First-principles data

(11-20) FeNi surface (No. 166), slab thickness = 6.3 Å
functional: GGA-PBE
net magnetic moment μ: 1.7 Bohr magnetons per atom

(010) ordered PbS0.6Se0.4 surface (No. 71), slab thickness = 12.2 Å
functional: TPSS
E_vac − E_VBM: 4.4 eV

cadmium(II) telluride (CdTe), (110)-oriented slab, thickness ≈ 9 Å, Se substituted for the outermost Te
functional: r²SCAN
electron affinity (EA): 4.1 eV

Ti3MoN2 (Imm2), (010) surface, 8.3 Å film
functional: optB86b-vdW
work function Φ: 3.8 eV

Ca3Ag3PAs2 (No. 143), neutral arsenic on the silver site, supercell of 27 atoms
functional: GGA-PBEsol
average outward breathing displacement of the defect's nearest neighbours: 0.026 Å
maximum change in position of a host atom: 0.198 Å

CdZn5Te3Se3 (No. 8)
functional: GLLB-SC
calculated bandgap energy: 1.5 eV

(0001) alpha-quartz silicon(IV) oxide surface (No. 154), slab thickness = 9.1 Å
functional: r²SCAN
E_vac − E_VBM: 8.7 eV
experiment: SiO2 (amorphous): ionisation energy = 9.4 eV

NbWTe4 (No. 8), isolated sheet, 1-layer slab
functional: GGA-PBE
near-Fermi-level density of states (DOS, window half-width ≈ 0.2 eV): 0.655 states/eV per atom

PbSnCl4 (Pmn21)
functional: GGA-PBE
remark: doubtful
directionally averaged hole effective mass (harmonic mean): 2.892 mₑ

BiSb3Se3Te3 (No. 6), neutral selenium on the tellurium site (next to 2 Bi and 1 Sb), 40-atom cell, μ_i = μ_i(pure element)
functional: rev-vdW-DF2
remark: doubtful: it includes the strain energy of another functional's geometry
E_f: -0.3 eV

Cd3MgSe4 (R-3m), neutral Cd vacancy (site 1 of 2), 32-atom cell, from the pure elements
functional: optB86b-vdW
remark: doubtful: it includes the strain energy of another functional's geometry
E_f: 2.3 eV

L12 Au3Ag, lead at the silver position, 1 out of 8
functional: GGA-PBEsol
near-Fermi-level density of states (DOS, window half-width ≈ 0.4 eV): 0.317 states/eV per atom

ordered Ge0.5Si0.5O2 (No. 20)
functional: SevenNet-l3i5 (machine-learned potential)
volume per atom: 15 Å3/atom

roquesite (copper indium disulfide), (110)-oriented surface, slab thickness = 9.7 Å
functional: r²SCAN
average nearest-neighbor distance: 2.308 Å
slab thickness between the outermost nuclei: 8.250 Å
minimum interatomic distance: 2.201 Å

Al4P3As (Pm)
functional: DFT-LDA
compression modulus: 85 GPa

ordered In0.25Ga0.25Al0.5P (No. 6), tin at the indium position, 1 out of 4
functional: DFT-LDA
remark: doubtful: it includes the strain energy of another functional's geometry
substitution energy E_sub: 1.0 eV